Task: estimate the r2SCAN+rVV10//rev-vdW-DF2 result for the reaction N2H4* → NH2NH* + H* on Ru(0001) precovered with 0.6 cymene per nm² (1.59 nm² cell, cymene: p-cymene) (remark: the same calculation in rev-vdW-DF2 missed its lab check on clean surfaces' barriers).
Answer: ETS − EIS, with the adsorbed reactant as initial state 0.92 eV and reverse activation energy relative to the separately adsorbed products 1.78 eV

Task: estimate the rev-vdW-DF2 result for the reaction Mo(N(CH3)2)4* → Mo(N(CH3)2)3* + N(CH3)2* on Mo(110) precovered with 11.4 H per nm² (in-plane cell area 1.75 nm²) (remark: this method missed its lab check on clean surfaces' barriers).
Answer: ETS − EIS, with the adsorbed reactant as initial state 0.15 eV, transition-state energy referenced to the vapour-phase reactant -2.77 eV and TS energy shift, covered minus clean surface, gas-referenced 1.19 eV